Computed values

free-standing single layer of 1T-PtS₂ with one adsorbed aluminum atom was studied in dielectric-dependent range-separated hybrid r2SCAN (remark: the same atoms are lower as another defect; such values missed their lab check), where its ε(+2/+1) − Ev equals 0.17 eV, its Ec − ε(+2/+1) equals 2.99 eV, its ε(+2/+1) vs. vacuum equals -7.09 eV, its ε(+1/0) − Ev equals 1.40 eV, its Ec − ε(+1/0) equals 1.76 eV and its ε(+1/0) vs. vacuum equals -5.87 eV.
Within r²SCAN, As_O in beta-Ga₂O₃ (space group C2/m, monoclinic) (oxygen site having 3 gallium neighbours, mean distance 1.91 Å, excess of spin-up over spin-down worth 1 μB at charge +2 and 0 μB at charge +1, charge +1 relaxed to a metastable form) (remark: one charge is never the lowest (negative U); this method missed its lab check) is found to have an ε(+2/+1) − Ev of 1.40 eV and an Ec − ε(+2/+1) of 1.62 eV.
Within G0W0@r2SCAN + r2SCAN relaxation energies, Wᵢ in cubic BAs (space group F4̄3m, cubic) (remark: a lower state may be missing; spin-orbit coupling matters here, and is left out; less sure for a partly filled d or f shell; a charge may not be stable; not converged with the cell's size; not checked against measurements) is found to have an ε(+2/+1) − Ev of 0.16 eV.
Na_Ca in alpha-CaF₂ was studied in r2SCAN with HSE06 band edges + a polaron self-interaction correction (remark: the host's gap may be too narrow; this method missed its lab check), where its ε(0/−1) − Ev equals 2.62 eV and its Ec − ε(0/−1) equals 6.83 eV.
Within r2SCAN+rVV10, free-standing single layer of 1T-HfS₂ with one adsorbed antimony atom (remark: such values missed their lab check) is found to have an ε(+2/+1) − Ev of 0.49 eV, an Ec − ε(+2/+1) of 1.14 eV, an ε(+2/+1) vs. vacuum of -6.22 eV, an ε(+1/0) − Ev of 1.21 eV, an Ec − ε(+1/0) of 0.41 eV and an ε(+1/0) vs. vacuum of -5.50 eV.
Within HISS, V_N in GaN (spin-polarized, total moment 0 μB at charge state +3 and 1 μB at charge state +2) (remark: one charge is never the lowest (negative U); this method missed its lab check) is found to have an ε(+3/+2) − Ev of 0.93 eV and an Ec − ε(+3/+2) of 3.13 eV.
Vanadium (V, which isn't a vacancy) on Ge's site in zinc-blende GeSi (space group F-43m) was studied in r2SCAN with HSE06 band edges (remark: less sure for a partly filled d or f shell; this method missed its lab check), where its ε(0/−1) − Ev equals 0.12 eV and its Ec − ε(0/−1) equals 0.97 eV.
Feᵢ in ZnO was studied in r2SCAN with HSE06 band edges (remark: a lower state may be missing; less sure for a partly filled d or f shell; the host's gap may be too narrow), where its ε(+2/+1) − Ev equals 2.20 eV and its Ec − ε(+2/+1) equals 0.34 eV.
Ti-for-S substitution in a freestanding 2H-phase MoS₂ monolayer was studied in r2SCAN+rVV10 (remark: such values missed their lab check), where its ε(+1/0) − Ev equals 0.25 eV, its Ec − ε(+1/0) equals 1.51 eV, its ε(+1/0) vs. vacuum equals -5.91 eV, its ε(0/−1) − Ev equals 1.97 eV, its Ec − ε(0/−1) equals -0.20 eV and its ε(0/-1) vs. vacuum equals -4.19 eV.
Within DD-RSH-CAM + a hydrogenic model with r2SCAN's band mass, Si on Te's site in trigonal Te (space group P3121) (remark: an unsure finite-size correction; spin-orbit coupling matters here, and is left out; this method missed its lab check) is found to have an ε(−1/−2) − Ev of 0.00 eV and an Ec − ε(−1/−2) of 0.44 eV.
an extra Mo atom in amorphous In2O3 (mean over cells' lowest sites) was studied in r²SCAN (remark: not checked against measurements; a learned potential made the glass; charge or spin leaves the guest in some cells; a charge between them is left out, as it didn't stay on the guest; inside a band), where its ε(+6/0) − Ev equals 1.69 eV.
Re_Zr in ZrO₂ (space group P4₂/nmc, tetragonal) was studied in DD-RSH-CAM (remark: spin-orbit coupling matters here, and is left out; less sure for a partly filled d or f shell), where its ε(0/−1) − Ev equals 4.97 eV and its Ec − ε(0/−1) equals 1.69 eV.
an interstitial atom of Ni sitting inside the free-standing InSe monolayer was studied in r2SCAN+rVV10+SOC (remark: such values missed their lab check), where its ε(+1/0) − Ev equals 0.59 eV, its Ec − ε(+1/0) equals 1.45 eV and its ε(+1/0) vs. vacuum equals -5.65 eV.
Within r2SCAN with HSE06 band edges, Clᵢ in α-AlF₃ (remark: a lower state may be missing; an unsure finite-size correction; the carriers may be the host's own; a charge may not be stable; the host's gap may be too narrow; the guest may have taken a host atom's site) is found to have an ε(+3/+2) − Ev of 0.95 eV and an Ec − ε(+3/+2) of 9.56 eV.
Pd on Mo's site in free-standing monolayer 2H-MoTe2 was studied in HSE06 (remark: such values missed their lab check), where its ε(0/−1) − Ev equals 1.02 eV, its Ec − ε(0/−1) equals 0.55 eV and its ε(0/-1) vs. vacuum equals -4.20 eV.
The V_N-V_Si associate in beta-Si₃N₄ (space group P6₃/m, hexagonal) (N sublattice position coordinated by 3 Si atoms, mean separation 1.73 Å, total spin magnetization 2 μB (charge state +1), 1 μB (charge state 0)) was studied in r²SCAN (remark: this method missed its lab check), where its ε(+1/0) − Ev equals 0.42 eV and its Ec − ε(+1/0) equals 4.57 eV.